Calculated properties

1. low-density amorphous InGaZnO₄ (5.53 g/cm³), Zn atom (neighbours O at 1.93, 1.99 and 2.04 Å; H at 1.76 Å; nearest metal Zn at 3.02 Å; 1.76 Å from the defect) at an O vacancy holding two H (charge +2; as one H on metal and a hydroxyl; the missing O was bonded to 1 In, 1 Ga and 1 Zn; nearest metals Zn at 1.9 Å, In at 2.1 Å, Ga at 2.7 Å, Zn at 3.4 Å and Zn at 3.4 Å): r2SCAN (remark: such values missed their lab check; a learned potential made the glass) quadrupole coupling C_Q of ⁶⁷Zn -19.5 MHz, field-gradient asymmetry η 0.43